DFT results

With transition-state theory on RPBE//r2SCAN+rVV10, we obtain for the etch step (*O)2SiF2 + CH3F(g) → (*O)SiF3 + *OCH3 (CH3F breaking the Si-O back bond; once the site has reacted with 1 HF) on amorphous SiO2 slab terminated with OH at an areal density of 4.1 nm⁻² (at the Si atom initially bonded to two F (1.57, 1.58 Å) and two O (1.60, 1.61 Å), 1.61 Å bond cleaved, 1.45 nm² surface cell) (remark: r2SCAN+rVV10 missed its lab check on barriers; one patch of a glass that a learned potential made; one site of one small amorphous model; the surface is metastable, as it has a lower form) a log10 of the rate of crossing the barrier in s⁻¹ (from the gas at 1 Torr, per free site, 25 °C) of -43.0, a log10 of the rate of crossing the barrier in s⁻¹ (from the gas at 1 Torr, per free site, 250 °C) of -23.8 and a log10 of the rate of crossing the barrier in s⁻¹ (from the gas at 1 Torr, per free site, 600 °C) of -13.4.